Simulation summary

Within transition-state theory on optB88-vdW//r²SCAN+rVV10 (no better than guessing on published processes), the initial uptake of MoO2Br2 after the inhibitor (dimethylamino)trimethylsilane (100 Pa; a full layer wherever it stays) on bare Mo(110) versus amorphous Si3N4 with 4.3 NH2 and 4.3 NH per nm² (precursor at 10 Pa) (remark: r2SCAN+rVV10 missed its lab check on sticking probabilities; first steps on ideal surfaces, not a film's selectivity; one patch of a glass that a learned potential made; the slab has a lower form; this approach missed its lab check on selectivity; uptake on Mo(110) may be too high) is found to have a log10 of the uptake selectivity for Mo(110) over Si3N4 (ratio of rates) at 250 °C of 0.0, a log10 of the uptake selectivity for Mo(110) over Si3N4 (ratio of rates) at 400 °C of 0.0 and a log10 of the uptake selectivity for Mo(110) over Si3N4 (ratio of rates) at 550 °C of 0.1.